According to LAK ΔSCF on r²SCAN geometries, an In atom (neighbours O at 2.01, 2.11, 2.16 and 2.30 Å; H at 1.75 Å; nearest metal Ga at 3.01 Å; 1.75 Å from the defect) at an O vacancy holding one H (charge -1; as H on metal; the missing O was bonded to 3 In and 1 Zn; nearest metals Zn at 1.6 Å, In at 2.0 Å, In at 2.3 Å, In at 2.5 Å and Ga at 3.6 Å) in amorphous InGaZnO4 (remark: not checked against measurements; a learned potential made the glass; metals trap two of the electrons, and in HSE06 such forms are almost never as stable as charge +1; without the cell's charged background, about 0.2 eV higher per unit of positive charge) has a core-electron binding energy shift ΔCEBE of In 3d from the In mean in the defect-free film of -0.29 eV.